First-principles data

Q: What does DFT-LDA give for ordered Al₀.₅In₀.₅Sb (space group Amm2) (remark: doubtful: it includes the strain energy of another functional's geometry)?
A: The ΔE_mix vs. Cmcm InSb and Cmcm AlSb is 32.69 meV/atom.